Calculated properties

Formula	Symmetry	Method	Remark	Largest atomic moment [μB]	Magnetisation [T]	Size of the spin polarisation at Fermi level [%]	Lead of parallel spins over the best other order [meV per magnetic atom]
LaYb3H9	#156	r²SCAN	the magnetic order is undecided	0.24	0.05	72	0.0